Computed values

Mg6Pd2Cu(11-20) slab (space group P-3m1, No. 164), d_slab = 4.6 Å | r2SCAN+SOC | density of states within about 0.2 eV of the Fermi energy: 0.506 states/eV per atom
HfZrMo, film with its surfaces parallel to the (100) planes, about 8 Å thick, with titanium in place of the outermost zirconium | HISS | density of states within about 0.2 eV of the Fermi energy: 0.809 states/eV per atom